At the r²SCAN level, a neutral W vacancy in a sheet of NbWS2Te2 (36-atom cell, from the pure elements) shows a defect formation energy of 3.02 eV. According to PET-OMat-S (machine-learned potential), the neutral point defect Cl(i) in monoclinic ClO4Sb3 in P2/c, monoclinic (32-atom cell, from the pure elements) has a defect formation energy of 0.60 eV. According to r²SCAN+SOC, the neutral point defect V(Pt) (next to 2 Pd, 8 Pt and 2 Ru) in tetragonal PdPt6Ru in P4/mmm, tetragonal (32-atom cell, from the pure elements) (remark: doubtful: it includes the strain energy of another functional's geometry) has a defect formation energy of 1.19 eV. According to rev-vdW-DF2, a neutral Ga-on-Pt antisite (next to 4 Hf and 8 Pt) in HfPt6Ga in P4/mmm (32-atom cell, from the pure elements) (remark: doubtful: it includes the strain energy of another functional's geometry) has a defect formation energy of 0.34 eV.